First-principles data

B at the Σ5 (310)[001] symmetric tilt grain boundary in bcc Mo, interstitially segregated, 3.19 solute atoms per square nanometre; r²SCAN (remark: the solute changed the boundary's structure); shortest B-Mo distance: 2.29 Å; Bader charge of the B solute: -1.14 e; expansion normal to the boundary, relative to the clean one: 0.13 Å